According to vdW-DF2, ordered Al0.8In0.2P0.4Sb0.6 [Imm2] has a volume per atom of 28.9 Å^3/atom.